Crystal; Case; Theory; Remark; Result
(000-1) face of 4H-SiC terminated by hydrogen; neutral N atom on Si's site, 0.98 nm² cell; r²SCAN+rVV10; -; mean length of the N atom's bonds to the host (in the sixth atomic layer) 1.59 Å
H-terminated Si(001)-(2×1); neutral N atom on Si's site, 2.36 nm² cell; r²SCAN+rVV10; includes a rearrangement of the surface; "mean length of the N atom's bonds to the host (in the top atomic layer) 1.98 Å; mean length of the N atom's bonds to the host (in the third atomic layer (between the dimer rows)) 1.84 Å; mean length of the N atom's bonds to the host (in the third atomic layer (under a dimer row)) 1.81 Å; mean length of the N atom's bonds to the host (in the fourth atomic layer (between the dimer rows)) 1.84 Å; mean length of the N atom's bonds to the host (in the fourth atomic layer (under a dimer row)) 1.83 Å; mean length of the N atom's bonds to the host (in the sixth atomic layer) 1.84 Å"